Calculated properties

wurtzite GaN (space group P63mc), Mo on Ga's site, charge +2, spin 1/2, about Cs symmetry, nucleus: Ga with 4 N at 1.92 to 2.01 Å, 3.26 Å from the atom with the most spin, mean of 2 alike / r²SCAN on HSE06 geometries / ⁶⁹Ga quadrupole coupling constant: 24.5 MHz / integrated spin magnetization in the atom's Voronoi volume: 0.012 electrons
AlHCl<sub>2</sub> adsorbed on Al-terminated D023-ZrAl<sub>3</sub>(110) / r²SCAN+rVV10//rev-vdW-DF2 (remark: the same calculation in rev-vdW-DF2 missed its lab check on binding energies) / ΔG<sub>ads</sub> (harmonic approximation, 200 °C, 10 Pa): -1.05 eV / ΔG<sub>ads</sub> (harmonic approximation, 300 °C, 10 Pa): -0.79 eV / ΔG<sub>ads</sub> (harmonic approximation, 400 °C, 10 Pa): -0.53 eV
an N vacancy with added 2 H near the interface of Si3N4 on the polar faces of GaN, 1.4 Å into the amorphous Si3N4 from interface 2, the N face, (000-1), of GaN against Si3N4 / DFT-HSE06 (remark: one site in one model; the passivant doesn't stay bonded at the defect; this method missed its lab check) / E<sub>t</sub> − E<sub>v</sub> (+3/+1), GaN: 1.69 eV
the aqueous cleavage of the Si-Si bond of SiF2-Si on an edge of a ten-atom cage cut from silicon and capped with H, as on a (100) face (a cluster model of silicon) by HF2⁻ with NH4⁺, 3 further explicit waters, etchant at 1 mol/L, its parts already together, associative path / ωB97M-V/SMD//B3LYP-D4 (remark: this method missed its lab check) / complexation free energy at 25 °C (reactant complex minus separated reactants): 23.1 kJ/mol / Gibbs energy of activation Δ‡G for TS1 measured from the isolated reactants (formation of the Si-F bond, 25 °C): 24.4 kJ/mol / ΔG(INT1, adduct) at 25 °C relative to separated reactants: 3.8 kJ/mol / relative free energy of the bond-cleaved second intermediate bearing a new group on its center (25 °C, sum of isolated reactants set to zero): 33.6 kJ/mol / G(TS3) − ΣG(isolated reactants) for Si–O bond making with H transfer at 25 °C: 47.6 kJ/mol / relative free energy of the product complex (PC) at 25 °C, with the sum of the isolated reactants set to zero: -121.8 kJ/mol
amorphous InZnO_x (In/Zn = 1/5), O atom (neighbours Zn at 1.90 Å (which has 4 O), Zn at 1.92 Å (4 O), Zn at 1.96 Å (4 O), In at 2.22 Å (5 O)), pristine, quenched model 1, 1 eV broadening, energies calibrated against the measured ZnO peak / r²SCAN with a full core hole (remark: not checked against measurements; a learned potential made the glass) / σ<sub>abs</sub> at the only O K-edge peak: 1.03 Mb
fluorinated α-Al2O3(0001), with 15.3 bridging F per nm², then modified (O replaced by 2 F: 2.2 per nm²), recoil ejection of AlF from the surface, kick along the outward normal to the group AlF as a whole, which has 4 Al-F bonds to the surface and whose Al lies 1.34 Å below the highest atom, 1.37 nm² cell at 0 K, one trajectory after a recoil of 13.36 eV, the departing fragment being the kicked atoms with any ligands that hung on them, less any that have broken away / r²SCAN molecular dynamics / M<sub>frag</sub> (atomic spheres) at 77.43 fs: 0.00 Bohr magnetons / M<sub>frag</sub> (atomic spheres) at 97.37 fs: 0.04 Bohr magnetons / M<sub>frag</sub> (atomic spheres) at 118.1 fs: 0.16 Bohr magnetons
gaseous AsMe2(OtBu)⁺, doublet, cation of: (tert-butoxy)dimethylarsine / ωB97X-D3(BJ) / highest methyl ligand spin population (Hirshfeld): 0.12 / Hirshfeld spin population of the tert-butoxy group: 0.20
bilayer of WSiGeN4 (N-Ge-N-W-N-Si-N from the bottom) on WSi2N4 in AbBcBbA BaAcAaB stacking, site order bottom to top, uppercase = anion, coherently strained layers / rev-vdW-DF2 (remark: not checked against measurements) / valence-band maximum (VBM) vs. vacuum above the slab: -4.649 eV / conduction band minimum relative to the top vacuum level: -3.409 eV
gaseous GeCl2(NMe3), name: dichloro(trimethylamine)germanium / binary-encounter-Bethe (BEB) theory on Hartree-Fock orbitals with an ωB97M-V threshold (remark: this method missed its lab check) / maximum total electron-impact ionization cross section: 19.8 Å²
Zn-site-doped ZnO (P63mc, [Ti]/([Ti]+[Zn]) = 6.25%, N_Ti = 2.6×10²¹ cm⁻³), supercell with periodic neutral dopants, lattice constants from r2SCAN for the undoped host, m site, no spin-orbit / LAK on r²SCAN geometries (remark: not checked against measurements; another form is close in energy, and other methods may prefer it) / Ē(third-lowest majority-spin Ti d level, CB) − E<sub>VBM</sub>: 4.60 eV / bottom of the third-lowest majority-spin Ti d level in the conduction band (above the valence band edge): 3.55 eV / top of the third-lowest majority-spin Ti d level in the conduction band (above the valence band edge): 5.43 eV / fractional occupation of the third-lowest majority-channel Ti d state in the conduction band: 0.0 % / share on Ti of the third-lowest majority-spin Ti d level in the conduction band: 62 %
amorphous GaZnO_x (Ga/Zn = 2/1), Ga atom (bonded to 4 O at 1.80 to 1.93 Å) (the lower in coupling of 2 such), melt-quench model no. 5, without defects / r²SCAN with semicore states (remark: such values missed their lab check; a learned potential made the glass) / ⁷¹Ga C_Q: -20.7 MHz
one Cl atom on free-standing monolayer h-BN with a single N vacancy, the relaxed defect's two sides differ, and one is called the upper / RPBE-D3(0) on r²SCAN+rVV10 geometries (remark: r2SCAN+rVV10 missed the one such barrier measured; partly strain, at r2SCAN+rVV10's lattice constant) / relative energy ΔE at the permeation TS (vs. free atom): 1.18 eV / energy at the through-sheet transition state with respect to half a Cl<sub>2</sub> molecule: 2.48 eV / energy relative to an adatom on the pristine sheet, at the transition state for passing through: 1.80 eV